Computed values

| Crystal | Symmetry | Case | Theory | Remark | Result |
|---|---|---|---|---|---|
| Ga3Al2P4As | R3m | in the unit cell of Ga3Al2P4Sb | DFT-PBEsol | doubtful | electron effective mass 0.10 mₑ |
| MgCdZnHgTe4 | Pmm2 | - | DFT-r2SCAN | - | lowest q = 0 optical phonon frequency ν_opt (minus sign if imaginary) 22.97 1/cm |